| Crystal | System | Functional | Remark | Base-10 logarithm of the forward rate constant in s⁻¹ at 25 °C, with the adsorbed state as the initial state | Base-10 logarithm of the forward rate constant in s⁻¹ at 250 °C, with the adsorbed state as the initial state | Base-10 logarithm of the forward rate constant in s⁻¹ at 600 °C, with the adsorbed state as the initial state |
|---|---|---|---|---|---|---|
| β-Si3N4(0001) passivated by 6.0 NH2 and 6.0 NH per nm² | etch step (*N)2(*NH)Si(NH2) + HF(g) + HF(g) → (*N)2(*NH)SiF + HF(g) + NH3(g) (HF replacing NH2, with a second HF as the proton's relay), in-plane supercell area: 1.50 nm2 | transition-state theory on rev-vdW-DF2//r2SCAN+rVV10 | r2SCAN+rVV10 missed its lab check on barriers; a higher saddle may lie on the way; the saddle covers only a later part of the step | -7.4 | 1.3 | 5.9 |